Computed values

[DFT-PBEsol] CrPt5 [Amm2]: lattice parameter a = 4.538 Å, lattice parameter b = 8.199 Å, length of lattice vector c = 4.733 Å
[r²SCAN+SOC] SiSn [C2]: calculated HOMO-LUMO gap = 0.031 eV
[DFT-PBEsol] MgCd4Se2Te3 [R3m], (11-20) facet, slab thickness = 8.9 Å: calculated VBM–CBM gap = 1.49 eV
[DFT-r2SCAN] TiV5 [C2/m], (110) facet, slab thickness = 7.3 Å: E_vac − E_F = 3.84 eV